Relaxed structures from a DFT study of Pt(MeCp)Me3 adsorbed on AlN(0001), with NH2 on three in four of the top Al atoms and NH3 on the rest

They can include metastable forms and reference structures, such as a clean host or a free molecule. Learned potentials proposed many of the starting structures, and made any amorphous part.

A slab (Al48C9H52N60Pt), relaxed in r2SCAN+rVV10 with the first 57 atoms held:
170
Lattice="10.7517 0 0 -5.3759 9.3113 0 0 0 33" pbc="T T F"
H 1.787 0.009 5
H -0.886 1.552 5
H 1.786 3.095 5
H 7.163 3.113 5
H 4.49 4.656 5
H 1.787 6.216 5
H 7.163 6.199 5
H -0.885 7.759 5
H 1.787 9.303 5
N 7.169 0.002 6.022
N 4.48 1.552 6.023
N 9.854 1.552 6.022
N 1.793 3.106 6.022
N 7.169 3.103 6.022
N -0.896 4.656 6.023
N 4.478 4.656 6.022
N -3.583 6.209 6.023
N 1.793 6.206 6.022
N -0.897 7.76 6.023
N 4.48 7.759 6.023
N -3.583 9.31 6.023
Al 3.621 0.063 6.587
Al 0.896 1.552 6.617
Al 6.199 1.552 6.587
Al 3.62 3.041 6.587
Al -1.755 3.167 6.587
Al 0.823 4.656 6.587
Al 6.272 4.656 6.617
Al -1.755 6.144 6.587
Al 3.62 6.271 6.587
Al 0.896 7.76 6.617
Al 6.199 7.759 6.587
Al 3.621 9.248 6.587
N 3.584 0 8.482
N 8.96 0 8.482
N 0.896 1.552 8.482
N 6.272 1.552 8.482
N -1.792 3.104 8.482
N 3.584 3.104 8.482
N 0.896 4.656 8.482
N 6.272 4.656 8.482
N -1.792 6.207 8.482
N 3.584 6.207 8.482
N -4.48 7.759 8.482
N 0.896 7.759 8.482
Al 1.792 0 9.07
Al 7.168 0 9.07
Al -0.896 1.552 9.07
Al 4.48 1.552 9.07
Al 1.792 3.104 9.07
Al 7.168 3.104 9.07
Al -0.896 4.656 9.07
Al 4.48 4.656 9.07
Al -3.584 6.207 9.07
Al 1.792 6.207 9.07
Al -0.896 7.759 9.07
Al 4.48 7.759 9.07
N 1.791 0.007 10.945
N 7.163 6.203 10.946
N -0.889 7.756 10.946
N -0.893 1.549 10.952
N 4.481 1.554 10.957
N 1.786 3.103 10.95
N 7.169 3.108 10.952
N -0.894 4.654 10.959
N 4.484 4.651 10.951
N 1.793 6.212 10.951
N 4.478 7.758 10.957
N 1.787 9.309 10.951
Al 8.953 0.002 11.565
Al 0.896 1.554 11.58
Al 6.278 1.556 11.567
Al 3.575 3.107 11.566
Al 8.96 3.098 11.568
Al 0.903 4.661 11.569
Al 6.272 4.654 11.582
Al -1.798 6.211 11.555
Al 3.584 6.198 11.566
Al -4.474 7.761 11.552
Al 0.898 7.759 11.584
Al -1.792 9.304 11.552
N 3.564 3.099 13.45
N -1.805 6.212 13.431
N 3.596 6.192 13.45
N -4.471 7.767 13.426
N -1.789 9.299 13.426
N 3.57 9.306 13.448
N 0.896 1.553 13.459
N 6.275 1.564 13.452
N -1.783 3.096 13.454
N 0.902 4.674 13.455
N 6.273 4.654 13.461
N 0.897 7.758 13.463
Al 4.475 1.546 13.967
Al -0.899 4.665 13.975
Al 4.488 7.757 13.967
Al 1.801 0.003 14.056
Al 7.154 0.004 14.09
Al 9.857 1.536 14.081
Al 1.769 3.109 14.089
Al 7.179 3.112 14.093
Al 4.487 4.633 14.08
Al 1.81 6.223 14.09
Al 7.159 6.214 14.066
Al -0.897 7.751 14.065
N 1.87 0.086 15.92
N 7.002 0.066 15.934
N 9.899 1.382 15.927
N 4.414 1.472 15.9
N 1.584 3.158 15.928
N 7.282 3.221 15.938
N 4.523 4.436 15.92
N -0.947 4.762 15.906
N 7.034 6.241 15.929
N 1.94 6.367 15.932
N -0.857 7.646 15.927
N 4.566 7.751 15.898
H 1.019 0.559 16.224
H 5.205 0.895 16.215
H 3.512 1.022 16.16
H -1.847 4.379 16.221
H 7.035 5.273 16.249
H -0.877 5.768 16.175
H 5.403 7.197 16.18
H -0.035 8.158 16.247
H 4.665 8.728 16.205
H 4.497 2.425 16.267
H -0.181 4.212 16.298
H 3.694 7.351 16.258
H 7.174 0.941 16.407
H 9.049 1.158 16.423
H -0.337 2.103 16.416
H 1.747 4.026 16.419
H 3.643 4.194 16.354
H 2.558 5.745 16.434
H -2.925 6.652 16.407
H -1.629 8.104 16.399
H -3.56 8.489 16.37
H 1.871 2.397 16.529
H 7.941 2.671 16.467
H 6.42 3.336 16.457
H 5.003 5.1 16.512
H 1.112 6.518 16.494
H 1.982 8.602 16.478
H 2.622 0.636 18.229
H -0.156 0.339 18.327
H -0.243 2.811 18.37
H 3.279 3.845 18.422
H 1.96 5.007 18.722
H -0.07 4.466 18.994
C 2.649 4.3 19.189
H 5.452 8.156 19.234
C 2.445 0.789 19.284
C -0.094 3.411 19.27
C 5.37 9.244 19.329
H 9.86 0.151 19.926
H 3.284 4.843 19.892
C 1.224 0.491 19.958
H -0.929 3.248 19.956
H 4.399 1.563 20.064
Pt 1.648 2.79 20.171
C 3.382 1.256 20.261
H 0.906 5.185 21.053
C 1.401 0.797 21.338
C 2.745 1.259 21.523
C 1.209 4.262 21.547
H 0.659 0.664 22.111
H 0.397 3.919 22.19
H 2.096 4.457 22.151
H 3.189 1.564 22.458

A slab (Al48C9H52N60Pt), relaxed in r2SCAN+rVV10 with the first 57 atoms held:
170
Lattice="10.7517 0 0 -5.3759 9.3113 0 0 0 33" pbc="T T F"
H 1.787 0.009 5
H -0.886 1.552 5
H 1.786 3.095 5
H 7.163 3.113 5
H 4.49 4.656 5
H 1.787 6.216 5
H 7.163 6.199 5
H -0.885 7.759 5
H 1.787 9.303 5
N 7.169 0.002 6.022
N 4.48 1.552 6.023
N 9.854 1.552 6.022
N 1.793 3.106 6.022
N 7.169 3.103 6.022
N -0.896 4.656 6.023
N 4.478 4.656 6.022
N -3.583 6.209 6.023
N 1.793 6.206 6.022
N -0.897 7.76 6.023
N 4.48 7.759 6.023
N -3.583 9.31 6.023
Al 3.621 0.063 6.587
Al 0.896 1.552 6.617
Al 6.199 1.552 6.587
Al 3.62 3.041 6.587
Al -1.755 3.167 6.587
Al 0.823 4.656 6.587
Al 6.272 4.656 6.617
Al -1.755 6.144 6.587
Al 3.62 6.271 6.587
Al 0.896 7.76 6.617
Al 6.199 7.759 6.587
Al 3.621 9.248 6.587
N 3.584 0 8.482
N 8.96 0 8.482
N 0.896 1.552 8.482
N 6.272 1.552 8.482
N -1.792 3.104 8.482
N 3.584 3.104 8.482
N 0.896 4.656 8.482
N 6.272 4.656 8.482
N -1.792 6.207 8.482
N 3.584 6.207 8.482
N -4.48 7.759 8.482
N 0.896 7.759 8.482
Al 1.792 0 9.07
Al 7.168 0 9.07
Al -0.896 1.552 9.07
Al 4.48 1.552 9.07
Al 1.792 3.104 9.07
Al 7.168 3.104 9.07
Al -0.896 4.656 9.07
Al 4.48 4.656 9.07
Al -3.584 6.207 9.07
Al 1.792 6.207 9.07
Al -0.896 7.759 9.07
Al 4.48 7.759 9.07
N 1.79 0.007 10.945
N 7.162 6.203 10.945
N -0.889 7.757 10.945
N -0.892 1.548 10.952
N 4.48 1.554 10.958
N 1.787 3.103 10.951
N 7.169 3.108 10.951
N -0.894 4.654 10.957
N 4.483 4.652 10.951
N 1.794 6.212 10.952
N 4.477 7.759 10.958
N 1.788 9.31 10.952
Al 8.953 0.003 11.568
Al 0.895 1.554 11.583
Al 6.278 1.555 11.567
Al 3.576 3.107 11.567
Al 8.961 3.097 11.567
Al 0.903 4.661 11.568
Al 6.27 4.654 11.579
Al -1.797 6.211 11.551
Al 3.585 6.199 11.568
Al -4.474 7.763 11.551
Al 0.898 7.759 11.583
Al -1.793 9.305 11.552
N -1.803 6.211 13.425
N -4.471 7.769 13.426
N -1.791 9.299 13.426
N 0.896 1.555 13.462
N 6.274 1.563 13.452
N -1.783 3.095 13.451
N 3.565 3.099 13.452
N 0.902 4.674 13.454
N 6.27 4.654 13.457
N 3.598 6.192 13.453
N 0.897 7.759 13.462
N 3.571 9.307 13.453
Al 4.473 1.544 13.969
Al -0.899 4.663 13.973
Al 4.489 7.758 13.971
Al 1.8 0.005 14.063
Al 7.154 0.005 14.092
Al 9.859 1.538 14.091
Al 1.769 3.111 14.088
Al 7.178 3.113 14.083
Al 4.487 4.631 14.085
Al 1.809 6.224 14.086
Al 7.16 6.214 14.053
Al -0.898 7.75 14.06
N 7.001 0.048 15.937
N 1.877 0.082 15.928
N 9.89 1.379 15.931
N 4.419 1.464 15.902
N 1.591 3.162 15.929
N 7.292 3.218 15.93
N 4.541 4.439 15.93
N -0.943 4.749 15.902
N 7.054 6.229 15.915
N 1.952 6.36 15.927
N -0.871 7.646 15.923
N 4.585 7.75 15.904
H 1.034 0.557 16.249
H 5.212 0.885 16.209
H 3.519 1.015 16.176
H -1.837 4.359 16.226
H 7.073 5.252 16.209
H -0.879 5.751 16.179
H 5.418 7.191 16.181
H -0.036 8.131 16.247
H 4.696 8.725 16.212
H 4.505 2.414 16.273
H -0.172 4.2 16.29
H 3.714 7.359 16.275
H 7.189 0.899 16.444
H 9.063 1.087 16.429
H 7.951 2.619 16.404
H 6.422 3.271 16.444
H 1.774 4.031 16.41
H 3.677 4.195 16.395
H 2.605 5.747 16.395
H -2.878 6.628 16.358
H -1.63 8.144 16.374
H -3.55 8.484 16.374
H -0.356 2.068 16.474
H 1.881 2.392 16.516
H 5.044 5.106 16.502
H 1.139 6.468 16.518
H 1.959 8.558 16.458
H -1.66 2.996 18.303
H -0.244 6.497 18.264
H 6.773 4.708 18.369
H 0.068 3.277 18.606
H -2.994 7.179 18.639
H 0.875 5.191 18.73
C -0.916 3.21 19.073
C 0.139 5.907 19.099
C 7.094 5.162 19.294
C -3.137 6.467 19.437
H -0.906 2.393 19.797
H 0.627 6.571 19.816
Pt -1.454 4.966 20.007
C 7.089 4.546 20.591
H 6.733 3.554 20.824
C -2.812 6.671 20.817
H 0.861 4.035 20.932
H -2.419 7.577 21.252
C -0.048 4.409 21.403
C -3.162 5.486 21.532
H -0.473 3.624 22.032
H 0.201 5.276 22.018
C -3.032 5.278 23.002
H 7.796 4.218 23.245
H -2.151 5.784 23.398
H 6.846 5.678 23.523
